Simulation summary

crystal; system; theory; remark; segregation energy of the defect from the TiSi2 lattice interior (negative = trapped at the boundary) [eV]
(131) twin-boundary diffusion of interstitial B in C54 TiSi2; a shortest, c longest; GGA-PBEsol; not checked against measurements; -0.30